Computed values

Compound  Symmetry  Case  Method  Remark  Result
tetragonal PbTiO3(100) covered by SrF2(110)  -  -  r²SCAN+rVV10 with HSE06 band edges  -  valence band offset ΔEv (positive if lower in PbTiO3) -3.26 eV; conduction band offset ΔEc (positive if lower in PbTiO3) 2.95 eV
MgF2(110)/Ba3W2O9(11-23), lattice match 3  -  -  r²SCAN+rVV10  -  work of separation 0.705 J/m2; shortest interfacial contact distance 1.99 Å; interface dipole potential 1.31 eV
Ti5Se4(100)/AlN(11-20)  -  -  r²SCAN+rVV10  this method failed a lab check: work of separation  work of separation 0.389 J/m2
P63/mmc Lu(10-10) on Fm-3m CaS(100)  -  -  r²SCAN+rVV10  -  shortest interfacial contact distance 2.69 Å; interface dipole potential 1.47 eV
interface of BaSnO3 with BaZrO3 on LaYO3(001)  -  -  a dielectric-dependent hybrid with spin–orbit coupling  -  valence band offset ΔEv (positive if lower in BaZrO3) -0.0705 eV; calculated bandgap of BaSnO3 2.45 eV; calculated bandgap of BaZrO3 5.10 eV
La0.5Bi0.5Al0.25Sc0.75O3/NaSbO3 on SrTiO3(001)  -  -  a dielectric-dependent hybrid with spin–orbit coupling  -  valence band offset ΔEv (positive if lower in NaSbO3) 1.58 eV; calculated bandgap of La0.5Bi0.5Al0.25Sc0.75O3 3.63 eV; calculated bandgap of NaSbO3 3.31 eV
Al(110)/CdF2(110), lattice match 3  -  -  r²SCAN+rVV10  -  shortest interfacial contact distance 1.84 Å; interface dipole potential 0.267 eV
Bi12GeO20(110)/Bi4Ge3O12(110)  -  -  r²SCAN+rVV10  -  work of separation 1.14 J/m2; shortest interfacial contact distance 1.76 Å; interface dipole potential -0.708 eV
Co2AlSi2(11-20)/CaO(100)  -  -  r²SCAN+rVV10 with HSE06 band edges  this method failed a lab check: a barrier's change between two metals on one substrate  Schottky barrier height for electrons 2.77 eV; Schottky barrier height for holes 2.54 eV
SnInTe2  P4/mmm  (114) surface  r2SCAN meta-GGA  -  surface energy 0.24 J/m2
P63/mmc Ti(10-10) on Pmc21 AlGaN2(010) [wurtzite (10-10)], fit 2  -  -  r²SCAN+rVV10  -  shortest interfacial contact distance 1.94 Å; interface dipole potential -0.275 eV
I4/m CsAgO(101) on P63/mmc WSe2(0001)  -  -  r²SCAN+rVV10 with HSE06 band edges  -  valence band offset ΔEv (positive if lower in WSe2) 0.483 eV; conduction band offset ΔEc (positive if lower in WSe2) 1.80 eV